Computed values

Compound; System; Method; Remark; E_mix (reference: Sn₂SSe and Pb₂SSe sheets of the same type) [meV/atom]
Sn3PbS2Se2; sheet; HSE; doubtful: it includes the strain energy of another functional's geometry; 6.566